First-principles data

calcium cobalt fluoride CaCo7F16 (space group I422, #97) / HSE06 / largest site-resolved magnetic moment: 2.73 Bohr magnetons / magnetization: 0.13 T / energy gain of the FM state over the most stable alternative spin configuration: -11 meV per magnetic atom